DFT results

Task: estimate the LDA + Landauer transport result for Mn at the symmetric Σ9 (114)[1-10] tilt GB in Cu (fcc) (taking the place of copper atoms, 3.69 solute atoms per square nanometre) (remark: the same calculation in r2SCAN missed its lab check on pure metals' clean boundaries; a lower structure may exist; what a magnetic solute adds depends strongly on the functional; may not be converged).
Answer: ΔγGB (specific resistance change from the clean GB) 0.129 fΩ m², area-specific resistance 0.244 fΩ m², mean electron reflection probability 21.7 % and G/A (Landauer) 0.8899 ×10¹⁵ S/m²

Q: What does LAK + Landauer transport give for substitutional Cl on Si sites at the (113) twin boundary in C54 TiSi2 (solute density 2.79 per nm², axis labels chosen so that a < b < c) (remark: the same calculation in r2SCAN missed its lab check on pure metals' clean boundaries; may not be converged)?
A: The ΔγGB (specific resistance change from the clean GB) is 0.76 fΩ m², the area-specific resistance is 2.42 fΩ m², the mean electron reflection probability is 59.4 % and the G/A (Landauer) is 0.2453 ×10¹⁵ S/m².

Task: estimate the PBEsol + Landauer transport result for Zn at the Σ5 (210)[001] symmetric tilt grain boundary in fcc Ir (taking the place of iridium atoms, 6.05 solute atoms per square nanometre) (remark: the same calculation in r2SCAN missed its lab check on pure metals' clean boundaries; may not be converged).
Answer: ΔγGB (specific resistance change from the clean GB) 0.515 fΩ m², area-specific resistance 0.963 fΩ m², mean electron reflection probability 66.5 % and G/A (Landauer) 0.6909 ×10¹⁵ S/m²

Q: What does PBEsol + Landauer transport give for Co at the symmetric tilt GB in hcp Ru with boundary plane (10-13) and tilt axis [1-210] (taking the place of ruthenium atoms, 4.5 solute atoms per square nanometre) (remark: the same calculation in r2SCAN missed its lab check on pure metals' clean boundaries; the functionals differ widely on the added resistance; what a magnetic solute adds depends strongly on the functional; the functionals differ on the solute's moment; may not be converged)?
A: The ΔγGB (specific resistance change from the clean GB) is 0.042 fΩ m², the area-specific resistance is 0.362 fΩ m², the mean electron reflection probability is 38.8 % and the G/A (Landauer) is 1.071 ×10¹⁵ S/m².

Q: What does PBEsol + Landauer transport give for the O interstitial at the 48.9° asymmetric Σ51 (1 -4 0)/(-10 -2 7) grain boundary in bcc Mo (position 10 in the MLIP stability order of 121 sites (most stable = 1), coverage of 0.81 solute atoms per nm²) (remark: the same calculation in r2SCAN missed its lab check on pure metals' clean boundaries; the solute changed the boundary's structure)?
A: The ΔγGB (specific resistance change from the clean GB) is 0.012 fΩ m², the area-specific resistance is 0.993 fΩ m², the average reflection probability R for electrons incident from the (1 -4 0) grain is 56.6 %, the average reflection probability R for electrons incident from the (-10 -2 7) grain is 54.3 % and the G/A (Landauer) is 0.5581 ×10¹⁵ S/m².

Q: What does LAK + Landauer transport give for interstitial N at the Σ3 (112)[1-10] symmetric tilt grain boundary in L12 Al3Sc (number of solute atoms per unit GB area = 1.22 nm⁻²) (remark: the same calculation in r2SCAN missed its lab check on pure metals' clean boundaries; may not be converged)?
A: The ΔγGB (specific resistance change from the clean GB) is 0.21 fΩ m², the area-specific resistance is 1.98 fΩ m², the mean electron reflection probability is 52.6 % and the G/A (Landauer) is 0.2657 ×10¹⁵ S/m².

Task: estimate the PBEsol + Landauer transport result for an C interstitial at the Σ3 (111)[1-10] symmetric tilt grain boundary of CsCl-type NiAl (number of solute atoms per unit GB area = 1.76 nm⁻²) (remark: the same calculation in r2SCAN missed its lab check on pure metals' clean boundaries; may not be converged).
Answer: ΔγGB (specific resistance change from the clean GB) 0.235 fΩ m², area-specific resistance 0.914 fΩ m², mean electron reflection probability 49.8 % and G/A (Landauer) 0.5444 ×10¹⁵ S/m²

Task: estimate the r2SCAN + Landauer transport result for H at the Σ7 (321)[-111] symmetric tilt grain boundary in fcc Rh (interstitial, 1.23 solute atoms per nm²) (remark: this method missed its lab check on pure metals' clean boundaries; may not be converged).
Answer: ΔγGB (specific resistance change from the clean GB) -0.003 fΩ m², area-specific resistance 0.500 fΩ m², mean electron reflection probability 53.6 % and G/A (Landauer) 1.072 ×10¹⁵ S/m²

Q: What does PBEsol + Landauer transport give for C_i at the asymmetric 104° (2 -3 5)/(-1 0 -1) GB in NiSi (MnP type) (position 76 in the MLIP stability order of 147 sites (most stable = 1), coverage of 0.79 solute atoms per nm²) (remark: the same calculation in r2SCAN missed its lab check on pure metals' clean boundaries; may depend on the cell's size; may not be converged)?
A: The ΔγGB (specific resistance change from the clean GB) is 0.18 fΩ m², the area-specific resistance is 2.03 fΩ m², the average reflection probability R for electrons incident from the (2 -3 5) grain is 53.4 %, the average reflection probability R for electrons incident from the (-1 0 -1) grain is 57.0 % and the G/A (Landauer) is 0.2720 ×10¹⁵ S/m².

Task: estimate the LAK + Landauer transport result for molybdenum on the Al sublattice at the Σ3 (112)[1-10] symmetric tilt grain boundary in RuAl with the CsCl structure (number of solute atoms per unit GB area = 4.59 nm⁻²) (remark: the same calculation in r2SCAN missed its lab check on pure metals' clean boundaries; may not be converged).
Answer: ΔγGB (specific resistance change from the clean GB) 0.58 fΩ m², area-specific resistance 1.28 fΩ m², mean electron reflection probability 63.5 % and G/A (Landauer) 0.4975 ×10¹⁵ S/m²